Simulation summary

When planar-constrained hexagonal h-GaN with 16.7% of the cations replaced by Ca and 16.7% by Si (in-plane lattice fixed to that of wurtzite (0001) at +2% biaxial strain, one Ga32Ca8Si8N48 special quasirandom structure) is calculated with r2SCAN meta-GGA (remark: not checked against measurements), the energy relative to the wurtzite film is 430.0 meV per formula unit.
We ran HSE06 hybrid DFT on tellurium at the arsenic position in zinc-blende GaAs in #216 (most stable configuration of each charge state) and found that its elastic dipole P at charge +1, Fermi level at the valence band maximum, with Pij = P δij (positive for expansion of the host) is 6.2 eV.
When gaseous Mo(NH2NH)(OH)F4 is calculated with ωB97X-D3(BJ), the permanent dipole moment is 4.37 D.
When a Ga atom (in CH3Ga; bonded to C, and to 3 O of the surface) of the adsorbed product of the step O-H* + O-GaMe2* → (O)2GaMe* + CH4 (earlier: GaMe3 binds at O-H and loses Me as CH4) on hydroxylated α-Al2O3(0001) surface with 15.3 bridging OH groups per nm² (0.73 nm⁻² coverage) is calculated with r2SCAN ΔSCF on r2SCAN+rVV10 geometries (remark: not checked against measurements; the product may have lower forms), the ΔEB(Ga 2p3/2) with Ga bonded to 3 C in gas-phase GaMe3 as zero is -1.95 eV, the ground-state (initial-state) contribution to the Ga 2p3/2 binding-energy shift relative to Ga bonded to 3 C in gaseous GaMe3 is -1.33 eV and the ΔBE_FS of Ga 2p3/2 relative to Ga bonded to 3 C in gaseous TMGa is -0.62 eV.
When an In atom (bonded to 6 O; 2.58 Å from the defect) at interstitial H (charge +1; as a hydroxyl; nearest metals In at 2.4 Å, In at 2.6 Å, In at 2.7 Å, Ga at 2.8 Å and Ga at 2.8 Å) in non-crystalline In–Ga–Zn oxide with [In]:[Ga]:[Zn] = 4:1:1 is calculated with r2SCAN meta-GGA (remark: not checked against measurements; a learned potential made the glass; includes a lasting rearrangement of the glass; without the cell's charged background, about 0.2 eV higher per unit of positive charge; with the core hole its sign may differ), the initial-state In 1s core-level binding energy shift relative to the In average in the defect-free film is -0.09 eV and the initial-state In 1s core-level binding energy shift relative to the same atom in the defect-free structure is 0.09 eV.
We ran transition-state theory on rev-vdW-DF2//r2SCAN+rVV10 on the etch step (*Ge)GeBr3 + HCl(g) → *GeH + GeBr3Cl(g) (HCl breaking the last Ge-Ge back bond) on Ge(111), with one H on each top Ge atom (1.25 nm² cell) (remark: r2SCAN+rVV10 missed its lab check on barriers; a barrierless path may exist) and found that its log10 of the elementary-step rate per free surface site in s⁻¹ from the gas at p = 1 Torr and T = 25 °C is -28.2, its log10 of the elementary-step rate per free surface site in s⁻¹ from the gas at p = 1 Torr and T = 250 °C is -14.8, its log10 of the elementary-step rate per free surface site in s⁻¹ from the gas at p = 1 Torr and T = 600 °C is -7.6, its log10 k (k in s⁻¹, reaction from the adsorbed state, 25 °C) is -22.9 and its log10 k (k in s⁻¹, reaction from the adsorbed state, 250 °C) is -8.1.
When a single Co adatom on the Al(111) surface alloy with 25 at.% Ta in the outermost layer is calculated with r2SCAN+rVV10 (remark: functionals disagree on its spin; the added element's arrangement is assumed), the nearest-neighbor Al distance at the saddle point of the minimum-barrier hop is 2.33 Å, the adatom z coordinate at the saddle point of the easiest hop, with the clean surface's topmost atom at z = 0 is 1.58 Å and the adatom local spin magnetic moment, magnitude, by Hirshfeld analysis at the saddle of the minimum-barrier hop is 1.95 μB.
We ran G0W0@ωB97X-D3(BJ)//ωB97X-D3(BJ) on gaseous NbO(OH)2 (name: dihydroxooxoniobium) (remark: not checked against measurements) and found that its binding energy of occupied level 7, counted from the highest, with levels of like energy grouped is 17.3 eV, its binding energy of occupied level 8, counted from the highest, with levels of like energy grouped is 26.9 eV and its binding energy of occupied level 9, counted from the highest, with levels of like energy grouped is 30.6 eV.
We ran PBEsol on HSE06 geometries on Sc on Mg's site next to Ti on Mg's site in MgO in Fm-3m (charge 0, spin 3/2, about C2v symmetry, nucleus: O with 5 Mg at 2.07 to 2.11 Å and 1 Ti at 2.23 Å, 2.23 Å from the atom with the most spin, mean of 2 alike) and found that its Fermi contact hyperfine coupling a_iso of ¹⁷O is 0.70 MHz, its ¹⁷O anisotropic HFCC A_aniso (A∥ = A_iso + 2A_aniso) is 0.71 MHz, its ¹⁷O NQCC is -0.40 MHz and its spin density integrated over the atom's Voronoi cell is 0.039 electrons.
We ran r2SCAN-D4/SMD//B3LYP-D4 on the aqueous Ti(OH)3-OTi(OH)3 + HF reaction (Ti–O cleavage, TiO2 cluster model) (plus 2 explicit H2O, etchant conc. 1 M, route beginning with attachment of the incoming group to the metal) (remark: this method missed its lab check; includes the metal's uptake of water; the metal may hold too few waters; forms with a further bridge, which can be much lower, were left out) and found that its G_rel of the reactant complex (RC) at 25 °C, with the infinitely separated reactants set to zero is -4.8 kJ mol⁻¹, its Gibbs energy of activation Δ‡G for TS1 measured from the isolated reactants (formation of the Ti-F bond, 25 °C) is 10.5 kJ mol⁻¹, its Gibbs energy with respect to the infinitely separated reactants of the intermediate with the bond intact and a new group other than water coordinated to the metal at 25 °C is -37.5 kJ mol⁻¹, its ΔG‡(TS2) with respect to the separated reactants for Ti–O bond scission at 25 °C is 19.7 kJ mol⁻¹ and its Gibbs free energy change from the separated reactants to the product complex at 25 °C is -2.1 kJ mol⁻¹.
We ran transition-state theory on RPBE//r2SCAN+rVV10 on the reaction N-H* + TiBr4 → N-TiBr3* + HBr (first ligand exchange) on TiN(111), with a full layer of NH in the places of the next N (0.93 nm² slab cell) (remark: r2SCAN+rVV10 missed its lab check on barriers; a higher saddle may lie on the way; a lower path may exist) and found that its common logarithm of the barrier-crossing frequency per free site, in s⁻¹, from the gas at 1 Torr and 200 °C is -13.7, its common logarithm of the barrier-crossing frequency per free site, in s⁻¹, from the gas at 1 Torr and 300 °C is -11.2, its common logarithm of the barrier-crossing frequency per free site, in s⁻¹, from the gas at 1 Torr and 400 °C is -9.4, its log10 of the surface reaction rate constant in s⁻¹, starting from the adsorbed state, at 100 °C is -8.7, its log10 of the surface reaction rate constant in s⁻¹, starting from the adsorbed state, at 200 °C is -4.4 and its log10 of the surface reaction rate constant in s⁻¹, starting from the adsorbed state, at 300 °C is -1.5.
When the reaction RhCl(PF3)2* → Rh(PF3)2* + Cl* on Rh(211) precovered with 7.9 CH3 per nm² (1.78 nm² cell) is calculated with rev-vdW-DF2 (remark: this method missed its lab check on clean surfaces' barriers; the layer rearranges into a higher form than its reference, and a lower one may exist; a pose with a barely broken bond is lower; an adsorbed state may be short-lived; the barrier may be too high, as the path starts above the reactants' lowest state; the saddle has no imaginary mode on a rigid slab; the search may have missed a lower arrangement of the layer), the energy barrier for the surface reaction from the adsorbed initial state is 0.61 eV.